Simulation summary

gaseous ReOF3, name: trifluorooxorhenium by binary-encounter-Bethe (BEB) theory on G0W0 levels//ωB97X-D3(BJ) (remark: not checked against measurements) → electron-impact ionization rate coefficient (Maxwellian electrons, kT = 2 eV) 7.2e-17 m³/s, electron-impact ionization rate coefficient (Maxwellian electrons, kT = 3 eV) 7.7e-16 m³/s, electron-impact ionization rate coefficient (Maxwellian electrons, kT = 5 eV) 6.7e-15 m³/s, electron-impact ionization rate coefficient (Maxwellian electrons, kT = 10 eV) 4.5e-14 m³/s
InAlP2 (P-4m2) with Ge replacing 3.12% of the P atoms, i.e. 6.8×10²⁰ Ge atoms per cm³, ordered alloy, periodic dopants in charge state q = 0, undoped lattice parameters from r2SCAN, w/o SOC by LAK on r²SCAN geometries (remark: not checked against measurements) → shift of the valence band edge on doping (aligned at the host's cores) 0.048 eV, spectral weight kept by the valence band edge 77 %, share of the valence band edge on Ge 7.2 %, spin splitting of the valence band edge (minority minus majority) -0.118 eV, shift of the conduction band edge on doping (aligned at the host's cores) 0.018 eV, spectral weight kept by the conduction band edge 99 %
perovskite BaTiO3 with 1 La for Ba and 1 Na for Ba in 8 formula units, lowest arrangement found, stress-free, space group Cm by DD-PBE0 on r²SCAN+rVV10 geometries (remark: not checked against measurements) → theoretical band gap 3.68 eV
hydroxylated m-HfO2(-111) with terminal and bridging OH coverages of 2.3 and 2.3 nm⁻², surface O atom (bonded to Hf, and to Sn of the adsorbate; accepting an H bond from O; level with the adsorbate-free surface's top heavy atom) beside the adsorbed product of the step O-H* + Sn(NMe2)4 → O-Sn(NMe2)3* + HNMe2, coverage = 0.76/nm2 by r²SCAN ΔSCF on r²SCAN+rVV10 geometries (remark: its lab check passed, but had no case like this; the product may have lower forms) → core-level O 1s binding energy (from the vacuum level of the adsorbate-free surface, calibrated to one measured line) 534.82 eV, core-level O 1s binding-energy shift (relative to the substrate's own line) -0.38 eV, initial-state part of the O 1s shift (relative to the substrate's own line) -0.41 eV, final-state (screening) part of the O 1s shift (relative to the substrate's own line) 0.03 eV
polar Pca2₁ HfO2 containing In on 6.25% of cation sites together with compensating O-site vacancies on 1.56% of O sites, (111) film, +2% biaxial strain, Hf30In2O63 SQS cell, homogeneous polarization switching with polar and spacer layers interchanged by r²SCAN+rVV10 → mean travel of the anions relative to the cations 0.507 Å, effective charge of an anion over its travel -1.93 e
amorphous In-Ga oxide (In:Ga = 1:5), O atom (bonded to 3 Ga; 2.77 Å from the defect) at an O vacancy holding one H (charge -1; as H on metal; the missing O was bonded to 3 Ga; nearest metals Ga at 1.7 Å, Ga at 1.8 Å, Ga at 2.2 Å, In at 3.2 Å and Ga at 3.4 Å) by r2SCAN (remark: such values missed their lab check; a learned potential made the glass; metals trap two of the electrons, and in HSE06 such forms are almost never as stable as charge +1) → quadrupole coupling C_Q of ¹⁷O 6.83 MHz, field-gradient asymmetry η 0.13
bare (110)-oriented tantalum surface, surface Ta atom (bonded to H and 10 Ta, and to P of the adsorbate; 0.1 Å above the adsorbate-free surface's top heavy atom; Ta-Ta 2.78 to 3.55 Å, Ta-adsorbate P 2.43 Å; one of 2 alike) beside reacted PH3 (split into P (on Ta) and 3 × H (on Ta)), coverage = 0.81/nm2 by RPBE ΔSCF on r²SCAN+rVV10 geometries (remark: its lab check passed, but had no case like this; other products may be lower) → core-level Ta 4f7/2 binding energy (from the Fermi level, calibrated to one measured line) 21.91 eV, core-level Ta 4f7/2 binding-energy shift (relative to the substrate's own line) 0.34 eV
wurtzite AlN in P63mc, Ca on Al's site next to Ca on Al's site, charge 0, spin 1, about C1 symmetry, nucleus: Ca with 4 N at 2.18 to 2.25 Å, part of the defect, 2.21 Å from the atom with the most spin by HSE06 (remark: the isotropic part lacks core polarization) → isotropic ⁴³Ca hyperfine coupling a -8.61 MHz, axial ⁴³Ca hyperfine coupling b (A∥ = a + 2b) -4.05 MHz
amorphous phase of In2O3, reaction In-O + NH3 → In-NH2 + H-O of one molecule with one In-O bond, one 2.15 Å bond taken as a low-product site, its attacked In bound to 6 O and its leaving O bound to 4 In at 95°, 103° and 124° to the bond by r²SCAN+rVV10 (remark: this method missed its lab check on reaction energies; a learned potential made the glass; other bonds change too; the search is unsure in glasses with a metal) → free energy of reaction (each gas at 1 bar, 25 °C) 0.68 eV, free energy of reaction (each gas at 1 bar, 400 °C) 1.36 eV, free energy of reaction (each gas at 1 bar, 900 °C) 2.22 eV
cobalt monoaluminide in Pm-3m, no. 221, uniaxial tension along [100] superimposed on a constant hydrostatic pressure of 4 GPa, other stress components relaxed, stress and strain relative to the hydrostatic state by r2SCAN (remark: run without spin, though a magnetic state lies lower at the highest stress; past the first instability in r2SCAN) → transverse strain (perpendicular to the load and to [010], at 27.5% tensile strain) -7.7 %, transverse strain (perpendicular to the load and to [010], at 30% tensile strain) -8.3 %, transverse strain (perpendicular to the load and to [010], at 32.5% tensile strain) -8.7 %, transverse strain (perpendicular to the load and to [010], at 35% tensile strain) -9.1 %, transverse strain (perpendicular to the load and to [010], at 37.5% tensile strain) -9.5 %, transverse strain (perpendicular to the load and to [010], at 40% tensile strain) -9.8 %
Be-doped rock-salt MgO (4 Be replacing Mg in 16 formula units), single special quasirandom structure, (111) film coherently strained to TiN, SG P1, pseudocubic a ≤ b ≤ c by r²SCAN+rVV10 (remark: not checked against measurements; for one orientation of the dopants; the film keeps a shear from its dopants' order) → lattice constant a 4.181 Å, lattice constant b 4.193 Å, lattice constant c 4.215 Å
gaseous SbCl2(NiPr2), name: dichloro(diisopropylamido)antimony by G0W0@ωB97X-D3(BJ)//ωB97X-D3(BJ) (remark: not checked against measurements) → binding energy of occupied level 14 (counted from the highest, with levels of like energy grouped) 15.2 eV, binding energy of occupied level 15 (counted from the highest, with levels of like energy grouped) 15.7 eV, binding energy of occupied level 16 (counted from the highest, with levels of like energy grouped) 16.6 eV, binding energy of occupied level 17 (counted from the highest, with levels of like energy grouped) 17.4 eV, binding energy of occupied level 18 (counted from the highest, with levels of like energy grouped) 19.1 eV, binding energy of occupied level 19 (counted from the highest, with levels of like energy grouped) 20.2 eV